| compound | symmetry | system | functional | volume [Å³/atom] |
|---|---|---|---|---|
| Ba₄P₂O | Cmce, #64 | +1% (001) biaxial strain | r²SCAN+SOC | 32 |
| AlIn₂P₂As | I4̄m2, #119 | - | PET-OMAD-S (machine-learned potential) | 24 |